DFT results

Within PET-MAD, the (110) surface of MnFe3Al4 (space group I4/mmm) is found to have an adsorption energy of whole CH4 by a learned potential, which relaxed the structures of -0.10 eV.

Within PET-MAD, the (010) surface of Ti3Sn7O20 (space group Cmmm) is found to have an adsorption energy of whole CH4 by a learned potential, which relaxed the structures of -0.32 eV.

Within PET-MAD, the (103) surface of DyPd2P2 (space group I4/mmm) is found to have an adsorption energy of whole CH4 by a learned potential, which relaxed the structures of -0.34 eV.

Within PET-MAD, the (210) surface of tetragonal BaTiO3 (space group P4mm) is found to have an adsorption energy of whole CH4 by a learned potential, which relaxed the structures of -0.38 eV.